Computed values

Sr3MgAg2 [P4/mmm]
functional: SG4
density of states within about 0.4 eV of the Fermi level: 0.775 states/eV per atom